Calculated properties

formula & symmetry & system & method & net μ$_{spin}$ per cell [Bohr magnetons] & maximum atom-resolved spin moment [Bohr magnetons] \\
\hline
InNbO4 & P2/c & Cr substituting for In, 1 in 4 & r²SCAN & 3 & 2.590 \\